Calculated properties

[r²SCAN] Nb5Ni (Cmmm, no. 65): lightness (L*) = 87, redness (a*) = 0.00, yellowness (b*) = 5, CIE 1976 a,b chroma = 5
[r2SCAN+U] YNiNpO6 (P-31c): Néel temperature = 5.0 K, mean-field ordering temperature = 6.4 K, paramagnetic Curie–Weiss temperature = 2.8 K, width of the magnon spectrum = 2.3 meV, maximum magnon velocity = 0.47 km s⁻¹, spin-wave velocity along the slowest direction = 0.35 km s⁻¹